DFT results

BaMg<sub>6</sub>Ge<sub>2</sub> in P4/mmm, tetragonal, interstitial F / r2SCAN meta-GGA / binding energy (BE) of one additional F atom 4.54 eV / volume occupied by a single inserted F atom 4.8 Å3 / net cell magnetic moment change ΔM for one added F atom 0.00 μB
GdAG (Gd<sub>3</sub>Al<sub>5</sub>O<sub>12</sub>), interstitial F / BEEF-vdW / binding energy (BE) of one additional F atom -0.99 eV
Hf<sub>2</sub>MoC<sub>3</sub> in P-3m1, trigonal, interstitial F / r2SCAN meta-GGA (remark: with the framework broken) / binding energy (BE) of one additional F atom 1.38 eV
Ca<sub>2</sub>SnO<sub>4</sub> in Pbam, orthorhombic, interstitial F / r2SCAN meta-GGA (remark: may include the filling of a band) / binding energy (BE) of one additional F atom 1.22 eV
Zr7Pt10 in Cmce, interstitial F / r2SCAN meta-GGA / binding energy (BE) of one additional F atom 1.96 eV / volume occupied by a single inserted F atom 11.7 Å3 / net cell magnetic moment change ΔM for one added F atom 0.00 μB
Y<sub>2</sub>PtGe in P2<sub>1</sub>/m, monoclinic, interstitial F / DFT (PBEsol) / binding energy (BE) of one additional F atom 4.01 eV / volume occupied by a single inserted F atom 5.0 Å3 / net cell magnetic moment change ΔM for one added F atom 0.00 μB
Co13Ir2 in P-1, interstitial F / r2SCAN meta-GGA / binding energy (BE) of one additional F atom -0.35 eV / volume occupied by a single inserted F atom 13.2 Å3 / net cell magnetic moment change ΔM for one added F atom 0.74 μB
Hf<sub>5</sub>Si<sub>3</sub>N in P6<sub>3</sub>/mcm, hexagonal, interstitial F / r2SCAN meta-GGA (remark: with one N atom pushed out of its site, with the framework broken) / binding energy (BE) of one additional F atom 1.87 eV
BiIn3Te2 in I4/mmm, interstitial F / r2SCAN meta-GGA / binding energy (BE) of one additional F atom 2.51 eV / volume occupied by a single inserted F atom 20.3 Å3 / net cell magnetic moment change ΔM for one added F atom 0.00 μB
L12 MnNi3 in Pm-3m, interstitial F / r2SCAN meta-GGA / binding energy (BE) of one additional F atom -0.71 eV / volume occupied by a single inserted F atom 15.3 Å3 / net cell magnetic moment change ΔM for one added F atom 1.76 μB
Sc3Sb2Te in Immm, interstitial F / r2SCAN+rVV10 / binding energy (BE) of one additional F atom 3.11 eV / volume occupied by a single inserted F atom 9.1 Å3 / net cell magnetic moment change ΔM for one added F atom 0.00 μB
Zr<sub>5</sub>Al<sub>3</sub>C in P6<sub>3</sub>/mcm, hexagonal, interstitial F / r2SCAN meta-GGA / binding energy (BE) of one additional F atom 3.18 eV / volume occupied by a single inserted F atom 10.6 Å3 / net cell magnetic moment change ΔM for one added F atom 0.00 μB
hcp Co in P63/mmc, interstitial F / r2SCAN meta-GGA / binding energy (BE) of one additional F atom -0.62 eV / volume occupied by a single inserted F atom 18.1 Å3 / net cell magnetic moment change ΔM for one added F atom 2.88 μB
Hf<sub>3</sub>Zn<sub>3</sub>N in Fd-3m, cubic, interstitial F / r2SCAN meta-GGA / binding energy (BE) of one additional F atom 3.01 eV / volume occupied by a single inserted F atom 1.4 Å3 / net cell magnetic moment change ΔM for one added F atom 0.00 μB
CoPt<sub>2</sub> in I4<sub>1</sub>/amd, tetragonal, interstitial F / r2SCAN meta-GGA / binding energy (BE) of one additional F atom 0.13 eV / volume occupied by a single inserted F atom 13.8 Å3 / net cell magnetic moment change ΔM for one added F atom 0.66 μB
Ti<sub>4</sub>GaN<sub>2</sub> in Cmcm, orthorhombic, interstitial F / r2SCAN meta-GGA / binding energy (BE) of one additional F atom 2.04 eV / volume occupied by a single inserted F atom 8.5 Å3 / net cell magnetic moment change ΔM for one added F atom 0.00 μB